Compound, System, Method, d_NN(Bi–P) at q = +2 [Å], "Bi off-site displacement, q = +2 [Å]", d_NN(Bi–P) at q = +1 [Å], "Bi off-site displacement, q = +1 [Å]", d_NN(Bi–P) at q = 0 [Å], "Bi off-site displacement, q = 0 [Å]"
zincblende BP, Bi at the B position (BiB), DD-RSH-CAM, 2.37, 0.09, 2.40, 0.11, 2.43, 0.37